Calculated properties

| crystal | space group | system | theory | result | experiment |
|---|---|---|---|---|---|
| L12 Cu<sub>3</sub>Au | - | - | DFT-r2SCAN | computed E<sub>gap</sub> 0.00 eV | band gap = 0 eV (a metal, no gap) |
| CsPd<sub>5</sub>BiS<sub>2</sub> | P4/mmm, #123 | - | r2SCAN+rVV10 | E<sub>form</sub> -0.53 eV/atom | - |
| KLaSe<sub>3</sub> | Pmmn, #59 | temperature: 300 | Boltzmann equation in PET-MAD, on a structure that the potential relaxed and DFT didn't | isotropic average of the lattice thermal conductivity κ<sub>l</sub> at room temperature from MLP-based BTE calculations 0.89 W/(m·K); κ<sub>L</sub> along the highest-κ<sub>L</sub> direction (BTE, MLIP, 300 K) 1.34 W/(m·K); Boltzmann-transport lattice thermal conductivity κ<sub>l</sub> along the poorest-conducting direction at room temperature from a machine-learned force field 0.65 W/(m·K); highest-to-lowest directional ratio of lattice thermal conductivity κ<sub>l</sub> at room temperature obtained by solving the BTE with a machine learning potential (MLP) 2.06; average isotopically pure lattice thermal conductivity at room temperature (BTE, machine-learning potential) 0.90 W/(m·K); average phonon broadening relative to mode frequency at room temperature from the BTE with a machine-learning force field 7.0 % | - |
| Pa<sub>3</sub>Mo | Fm-3m, #225 | - | DFT-r2SCAN | atomic volume 22.1 Å³ per atom | - |
| CaSn<sub>2</sub>Bi | P4/mmm, #123 | - | DFT-PBE | net magnetic moment μ 0.00 μB per atom | - |
| HfTiCF<sub>2</sub> | P3m1, #156 | - | r2SCAN+rVV10 | width of the photon-energy interval showing hyperbolic behaviour 1.67 eV; CIELAB chroma 20; L* 68; a* 11; CIE b* 16; lowest plasma energy ħω_p over all polarisations 0.29 eV | - |
| ordered Ba<sub>0.5</sub>Ca<sub>0.5</sub>TiO<sub>3</sub> | Amm2, #38 | treated as non-magnetic | r2SCAN+rVV10 | E<sub>form</sub> -3.46 eV/atom | - |
| matlockite-type BaIF | P4/nmm, #129 | temperature: 300 | Boltzmann equation in PET-MAD, on a structure that the potential relaxed and DFT didn't | proportion of lattice thermal conductivity due to interband phonon tunnelling at room temperature (Boltzmann transport, machine-learned interatomic potential) 8 %; relative contribution of four-phonon processes to the scattering of heat-carrying modes at room temperature, from the Boltzmann transport equation with a machine-learned potential 15 %; phonon mean free path at 50% cumulative lattice thermal conductivity at room temperature (BTE, machine-learning potential) 6.6 nm | - |
| BiGaO<sub>3</sub> | Cm, #8 | - | DFT-HSE06 | computed minimum vertical gap between the valence and conduction bands 4.09 eV | - |
| In2TeSe2 | Cc | - | DFT-HSE06 | computed E<sub>gap</sub> 1.50 eV | - |
| Lu4C3 | I-43d | - | DFT-r2SCAN | net magnetic moment μ 0.00 μB per atom | - |
| Rb<sub>6</sub>ZnTe<sub>4</sub> | P6<sub>3</sub>mc, #186 | - | an optimally tuned hybrid with spin-orbit coupling | computed E<sub>gap</sub> 3.05 eV | - |
| La<sub>2</sub>O<sub>2</sub>Te | I4/mmm, #139 | - | DFT-HSE06 | computed minimum vertical gap between the valence and conduction bands 3.05 eV | - |
| PbY<sub>2</sub>O<sub>2</sub> | I4/mmm, #139 | - | r2SCAN, from the optical spectrum | ω<sub>p</sub>,intra 4.94 eV | - |
| MgIn<sub>2</sub>Te<sub>4</sub> | I-4, #82 | - | r2SCAN with spin-orbit coupling | valence-band-edge Rashba constant calculated with r²SCAN 0.19 eV Å; valley splitting energy at the top of the valence band with the r2SCAN meta-GGA 0.000 meV | - |
| Cu3In3Te4I4 | P-4 | - | r2SCAN+rVV10 | highest hole effective mass in any crystal direction 2.33 mₑ; splitting between the top two valence bands at the VBM 0.00 eV; minimum CB to CB+1 separation ΔE<sub>min</sub> around the CBM 0.40 eV; smallest energy separation to the next band among states near the valence band maximum 0.00 eV; mean in-plane effective mass of electrons m<sub>e</sub>* 0.15 mₑ | - |